Br6 Cs1 Li1 Te1 [P312] / evGW0@PBEsol / computed VBM–CBM gap: 4.53 eV
Cd4 S1 Se3 [Pmn2₁], at 6 GPa / r²SCAN / lowest optical-branch frequency at the BZ center (negative for an imaginary mode): 18.40 1/cm
Mg2HgN2 [C2/m] / HSE06 / lowest optical-branch frequency at the BZ center (negative for an imaginary mode): 54.34 1/cm
Cu2 Ga1 Ir1 [P4/mmm] / PBEsol / C13: 158.0 GPa / C33: 274.3 GPa / C44: 108.2 GPa / ν_H: 0.324 / longitudinal sound velocity v_l (polycrystalline): 4.970 km/s / transverse sound velocity v_t of the polycrystalline aggregate: 2.534 km/s
Au3 Mg1 Mo2 [P4/mmm] / r²SCAN+SOC / atomic volume: 16.3 Å³/atom
CaAuGe [P-6m2] / PBEsol+SOC / D(E) averaged from about 0.2 eV below to about 0.2 eV above E_F: 0.331 states/eV per atom
As1 Mg4 N6 P1 [Cm] / PET-OMAD-S (machine-learned potential) / modulus of rigidity (Hill average): 73.49 GPa / Young's modulus E in the Hill approximation: 188.2 GPa / frequency of the highest optical mode at Γ in the computed cell: 952.1 1/cm / enthalpy of mixing ΔH_mix from the Cmc21 end members Mg₂PN₃ and Mg₂AsN₃: 8.683 meV per atom / ν_H: 0.280 / longitudinal sound velocity v_l (polycrystalline): 8.349 km/s
Ge1 In1 S1 [R3̄m] / r²SCAN+rVV10 / atomic volume: 25.3 Å³/atom
Zr2TiC [P-6m2] / PBEsol (remark: without LO-TO splitting) / highest phonon wavenumber at q = 0 (without LO–TO splitting): 595 1/cm
Cd1 O16 W4 Zn3 [P2] / HSE06 / computed lowest direct bandgap: 4.461 eV
stannite CuMn₂InSe₄, -2.25% biaxial strain in the (001) plane, other dimensions held / HSE06 / computed VBM–CBM gap: 2.02 eV
Hf1 Nb7 Ta1 [Cm] / HSE06 / formation energy per atom: 0.04 eV/atom
SrPbO2 [Pmc21] / PBEsol (remark: doubtful: it includes the strain energy of another functional's geometry) / formation energy per atom: -1.94 eV/atom
Ga3BP4 [Amm2] / GFN1-xTB (tight binding) / bulk modulus B: 83 GPa
ZnRhF6 [R-3], +1.6% biaxial strain in the (0001) plane / HISS / net magnetization: 0.12 μB/atom
B3 N2 P1 [Imm2] / PET-MAD-S 1.6 (machine-learned potential) / formation energy per atom: -0.59 eV/atom
Mo2 O8 W1 [P3̄m1], -1.5% biaxial strain in the (0001) plane / rVV10 / D(E) averaged from about 0.4 eV below to about 0.4 eV above E_F: 0.280 states/eV per atom / strain energy per atom: 2.974 meV per atom / average in-plane stress (σ_xx + σ_yy)/2 (tensile > 0): -2.035 GPa
TaNbWMo [I4/mmm], -1.5% biaxial strain in the (001) plane, other dimensions held / r²SCAN / D(E) averaged from about 0.2 eV below to about 0.2 eV above E_F: 0.584 states/eV per atom / strain energy per atom: 13.58 meV per atom / average in-plane stress (σ_xx + σ_yy)/2 (tensile > 0): -9.037 GPa
Sn2 Y1 Zn1 [I4/mmm] / PET-OMat-S (machine-learned potential) / formation energy per atom: -0.44 eV/atom
SnZn3Te4 [P-43m] / PBEsol / D(E) averaged from about 0.2 eV below to about 0.2 eV above E_F: 0.186 states/eV per atom / C11: 49.39 GPa / C12: 36.26 GPa / C44: -10.26 GPa
Cd3 Pb1 S1 Te3 [P3m1] / HISS+SOC / atomic volume: 34.6 Å³/atom
A15 V₃Ir, -1.5% uniaxial strain along [001] / r²SCAN+SOC / D(E) averaged from about 0.2 eV below to about 0.2 eV above E_F: 0.533 states/eV per atom / strain energy per atom: 4.155 meV per atom / uniaxial stress (tension positive): -6.636 GPa
Cu1 S2 Sc1 [R3m] / r²SCAN / static refractive index n(0) averaged over directions: 3.009
Au6 Hg2 Pt3 Zn1 [Cmm2], -1% biaxial strain in the (100) plane / r²SCAN / D(E) averaged from about 0.4 eV below to about 0.4 eV above E_F: 0.294 states/eV per atom / average in-plane stress (σ_xx + σ_yy)/2 (tensile > 0): -1.066 GPa